When Pt_{Cu} in stannite Cu₂GeHgS₄ (1 out of 8) is calculated with DFT-HSE06 (remark: doubtful: it includes the strain energy of another functional's geometry), the substitution energy is 2.08 eV.
We ran DFT-HSE06 on Sr_{Cu} (q = 0) in strontium copper germanide (SrCuGe) [P4/nmm, tetragonal] (24 atoms per supercell, pure elements as reference) (remark: doubtful: it includes the strain energy of another functional's geometry) and found that its defect formation energy is 2.18 eV.
We ran DFT-HSE06 on CuOSSc [P4/nmm, tetragonal] and found that its volume is 13.7 Å³ per atom.
We ran PBEsol+DMFT on the (110) surface plane of Pd₂NiAu intermetallic [P4/mmm, tetragonal] (t_film = 5.9 Å) and found that its largest lasting moment of a d shell in the paramagnet is 0.900 μB and its largest instantaneous moment of a d shell is 1.060 μB.
When the (110) surface plane of orthorhombic GeNi (t_film = 5.8 Å) is calculated with DFT-r2SCAN, the work function is 4.58 eV.
When Pd₄In₃ intermetallic [R3̄, rhombohedral] is calculated with DFT-r2SCAN, the lattice constant a is 12.19 Å and the lattice constant c is 5.596 Å.
We ran PET-OMat-S (machine-learned potential) on BaMg2AgSi [I4mm] and found that its bulk modulus is 40 GPa.
When the (110) surface plane of magnesium ruthenium rhodium silicide (MgRuRhSi) [F4̄3m, cubic] (t_film = 10.5 Å) is calculated with r2SCAN+SOC, the work function is 4.31 eV.